Computed values

[one-shot HSE06 on r²SCAN+rVV10 orbitals and geometries] antipolar o-HfO2 (001) film (Pbca, freestanding, 6 cation layers thick), indexed on a 10.0 × 5.2 × 5.0 Å cell, with 2 × (O replaced by 2 F) on each face per 52 Å² cell (remark: not checked against measurements; the bare film is only metastable): total-energy change per oxygen atom of the bare film replaced by 2 F, with uptake of HF and release of H2O (exothermic if negative) = -2.557 eV, shift in bulk-based ionization potential from the bare-slab value (averaged over both surfaces) = 1.27 eV
[PBEsol on r²SCAN+rVV10 geometries] free-standing ZrO2 slab (parent phase: polar orthorhombic Pca21, orientation: (001), cation layers: 6), polar axis c, 1×2 cell, with 3 × (F⁻ added on the positive face and O replaced by F on the negative face) per 53 Å² cell (remark: not checked against measurements; includes the effect of the field from its faces' net charge; it may have no barrier to the lower form; rough, as the bare film leaves this phase; only metastable): energy change relative to the clean slab per surface charge pair added, with HF uptake and H2O release (negative if favourable) = -2.092 eV
[r²SCAN on r²SCAN+rVV10 geometries] free-standing Hf0.5Zr0.5O2 slab (parent phase: polar orthorhombic Pca21, orientation: (101), cation layers: 8), polar axis c, Hf and Zr in alternate planes, at +3% biaxial strain, with 1 × (OH⁻ added on the positive face and H⁺ added on the negative face) per 39 Å² cell (remark: not checked against measurements; includes the effect of the field from its faces' net charge; the bare film is only metastable): ΔE_rxn per pair of charges added to the faces (clean-slab reference, H2O consumed, exothermic if negative) = -2.513 eV